According to LAK, Si-for-Hf substitution in a monoclinic HfO2(010) stack with TiN(001) electrodes on both sides and 3.7 extra O per nm² (within the monoclinic HfO2 layer, d = 3.6 Å from the electrode's outermost plane, interface 1, 6 O neighbours, 9.4×10¹³ cm^-2) (remark: one site in one model) has a Bader electron transfer from the defect to the electrode of 0.10 and a Bader charge of the Si atom of 3.34 e.
According to LAK, interstitial O in a stack of orthorhombic Hf0.5Zr0.5O2 between TiN(111) electrodes with 5.6 more O per nm² (7.5 Å from the electrode's outer plane at interface 1, in the orthorhombic Hf0.5Zr0.5O2, 6.3×10¹³ per cm²) (remark: one site in one model) has a Bader electron transfer from the defect to the electrode of -0.79 and a Bader charge of the O atom of -1.35 e.